With DFT (r2SCAN), we obtain for a Zn atom (bonded to 3 O; to 4 O without the defect; 1.80 Å from the defect) at an O vacancy holding one H (charge -1; as H on metal; the missing O was bonded to 2 In and 2 Zn; nearest metals In at 1.7 Å, Zn at 1.8 Å, In at 2.1 Å, Zn at 2.3 Å and Ga at 3.4 Å) in reduced-density amorphous InGaZnO4 (ρ = 5.24 g cm⁻³) (remark: such values missed their lab check; a learned potential made the glass; it may ionize in a larger cell; metals trap two of the electrons, and in HSE06 such forms are almost never as stable as charge +1; the sign means little, as η is near 1) a quadrupole coupling C_Q of ⁶⁷Zn of 26.4 MHz and a field-gradient asymmetry η of 0.90.